| Crystal | Symmetry | Theory | Density of electronic states g(E) within roughly 0.4 eV on either side of the Fermi level [states/eV per atom] |
|---|---|---|---|
| simple hexagonal Sn | - | TPSS | 0.517 |
| monoclinic InLiO | C2/m | PBEsol | 0.130 |